Computed values

| Formula | Symmetry | Case | Functional | Result |
|---|---|---|---|---|
| tetragonal SnPbGe2 | P-4m2 | +1.5% strain along the [100] axis, no transverse cell relaxation | DFT (PBE) | near-Fermi-level density of states (DOS, window half-width ≈ 0.2 eV) 0.140 states/eV per atom; strain energy per atom 1.367 meV atom⁻¹; axial stress under uniaxial loading (tensile positive) 1.068 GPa |
| trigonal ordered In0.5Al0.5As0.5Sb0.5 | P3m1 | - | MACE-MPA-0 (machine-learned potential) | formation energy -0.2 eV atom⁻¹ |